Computed values

Crystal  Space group  Case  Method  Remark  γ_surf [J m⁻²]  experiment
NbP(110)  I4₁md, #109  8.2 Å thick  DFT (PBEsol)  -  2.50  -
AuCuSn2  Imm2  (010) surface, 10.5 Å film  PBE+D3(BJ)  doubtful: it includes the strain energy of another functional's geometry  1.37  -
HfO2  P42/nmc  (100) surface, 5.4 Å film  SevenNet-l3i5 (machine-learned potential)  -  1.69  -
ferroelectric orthorhombic ZrO₂(100)  -  5.3 Å thick  PW91  doubtful: it includes the strain energy of another functional's geometry  1.03  ZrO2 (monoclinic, P21/c): mean surface energy 2.9 J/m² (surface enthalpy, hydrated surface, averaged over facets, calorimetry on nanoparticles)
Ni₂Cu₃(110)  I4/mmm, #139  7.0 Å thick  EAM (force field)  -  2.51  -
NbS2  I41/amd  (001) surface, 11.9 Å film  RPBE  doubtful: it includes the strain energy of another functional's geometry  0.22  -
CoNiAl₂(001)  P2₁, #4  4.6 Å thick  r2SCAN meta-GGA  doubtful: it includes the strain energy of another functional's geometry  2.11  -
SnO2  P3221  (0001) surface, 6.4 Å film  MACE-MPA-0 (machine-learned potential)  -  0.62  -
HfSe2  P21/c  (001) surface, 13.2 Å film  RPBE  doubtful: it includes the strain energy of another functional's geometry  0.48  -
PtInGa(110)  F-43m, #216  6.5 Å thick  PET-OMat-S (machine-learned potential)  -  0.70  -
TiNbGa₂(110)  Pmmm, #47  6.8 Å thick  MACE-MPA-0 (machine-learned potential)  -  1.53  -
Ge₂SiN₄(010)  P2₁/m, #11  7.6 Å thick  PW91  doubtful: it includes the strain energy of another functional's geometry  2.15  -
SrRu₂As₂(100)  I4/mmm, #139  6.3 Å thick  MACE-MPA-0 (machine-learned potential)  -  1.32  -
Sc5InN6  C2/m  (010) surface, 14.5 Å film  optB88-vdW  doubtful: it includes the strain energy of another functional's geometry  2.99  -
Ag₃Zn(010)  C2/m, #12  4.3 Å thick  PET-OMat-S (machine-learned potential)  -  0.88  -
zinc-blende CuCl(110)  F-43m, #216  5.6 Å thick  DFT (PBE)  doubtful: it includes the strain energy of another functional's geometry  -0.09  -
Rb₄PdPtC₄(010)  C2/m, #12  10.7 Å thick  r2SCAN meta-GGA  doubtful: it includes the strain energy of another functional's geometry  0.36  -
hcp Ru  P63/mmc  (0001) surface, 4.2 Å film  MS2  doubtful: it includes the strain energy of another functional's geometry  2.99  -
Fe4Co  I4/m  (110) surface, 8.9 Å film  MEAM (force field)  -  2.44  -
ordered AlP₀.₅As₀.₅(11-20)  R3m, #160  3.9 Å thick  DFT-LDA  doubtful: it includes the strain energy of another functional's geometry  0.80  -
D019 MoRh₃(0001)  P6₃/mmc, #194  6.6 Å thick  DFT (PBE)  -  2.35  -
InTe(010)  C2/m, #12  4.4 Å thick  PBE+D3(BJ)  doubtful: it includes the strain energy of another functional's geometry  0.26  -
Si₂CGe(100)  Pmn2₁, #31  10.1 Å thick  PET-OMat-S (machine-learned potential)  -  0.97  -
TaNb3O8  Cmmm  (010) surface, 3.5 Å film  DFT (PBE)  -  1.18  -